DFT results

MgCdZn2Te4 (Amm2); SCAN+rVV10 (remark: doubtful: it includes the strain energy of another functional's geometry); energy of formation: -0.51 eV per atom
Ge2 La1 Y1 (Amm2, no. 38); r2SCAN; energy of formation: -0.93 eV per atom
K1 La1 O2 (P6_3/mmc, no. 194); SevenNet-l3i5 (machine-learned potential); energy of formation: -2.67 eV per atom
Sn4Te4SeS (P2/m); LDA; energy of formation: -0.28 eV per atom
Br3 Cd1 (C2, no. 5); PBEsol; energy of formation: -0.76 eV per atom
Mg4 S4 Se1 Zn1 (R3m, no. 160); PBEsol; energy of formation: -1.27 eV per atom
Al4 Sc1 Y1 (F-43m, no. 216); MACE-MPA-0 (machine-learned potential); energy of formation: -0.50 eV per atom
C1 Ge3 Si3 Sn1 (Cm, no. 8); r2SCAN; energy of formation: 0.29 eV per atom